DFT results

compound, symmetry, functional, remark, formation energy [eV/atom]
ordered Hf0.5Ti0.5MoSi2, "Pm, no. 6", LAK, doubtful: it includes the strain energy of another functional's geometry, -0.42
TaSi, Pnma, DFT (PBEsol), -, -0.47
ordered GaP0.25As0.5Sb0.25, "Cm, no. 8", DFT (PBEsol), -, -0.25
Co2Mo, "Fd-3m, no. 227", DFT (PBEsol), -, 0.00
Hg6SSe5, "R3, no. 146", SevenNet-l3i5 (machine-learned potential), -, -0.19
ordered Ge0.125Si0.875C, "P3m1, no. 156", WC, doubtful: it includes the strain energy of another functional's geometry, -0.17
NbTa2PC2, "Pm, no. 6", DFT (r2SCAN), doubtful: it includes the strain energy of another functional's geometry, -0.30
HgCo3Er3, "Cmcm, no. 63", DFT (PBE), -, -0.27
NbRe2, P-3m1, DFT (r2SCAN), -, 0.11
ordered CdS0.25Se0.75, "Pm, no. 6", DFT (r2SCAN), doubtful: it includes the strain energy of another functional's geometry, -0.77
TaHf2Y, "Pmm2, no. 25", PET-OMat-S (machine-learned potential), -, 0.23
AuLaO2, "P-6m2, no. 187", DFT (PBE), -, -1.75
BaTaSe2, "P-6m2, no. 187", PET-OMAD-S (machine-learned potential), -, -0.69
Pt2CaP2, "I4/mmm, no. 139", DFT (PBEsol), -, -0.81
V2HgP2O10, "Fdd2, no. 43", PBE+U, -, -2.35
AgScF4, "R-3m, no. 166", PET-MAD-S 1.6+D3(BJ) (machine-learned potential), -, -3.21